DFT results

amorphous InGaZnO4 (cooled at 270 K/ps), O atom (bonded to 2 In, 1 Ga and 1 Zn; 2.51 Å from the defect) at interstitial H (charge -1; as a hydroxyl; nearest metals Ga at 2.4 Å, In at 2.6 Å, In at 2.6 Å, Zn at 3.0 Å and Ga at 3.2 Å) by r2SCAN meta-GGA (remark: such values missed their lab check; a learned potential made the glass; it may ionize in a larger cell; metals trap two of the electrons, and in HSE06 such forms are almost never as stable as charge +1; includes a lasting rearrangement of the glass; the sign means little, as η is near 1) -> ¹⁷O NMR quadrupolar coupling parameter C_Q 3.04 MHz, electric field gradient asymmetry parameter 0.91